Simulation summary

GGA-PBEsol run on trigonal Si2CGe (space group P3m1), neutral V_C defect, supercell of 36 atoms finished: average outward displacement of the defect's nearest neighbors = -0.243 angstrom, maximum change in position of a host atom = 1.518 angstrom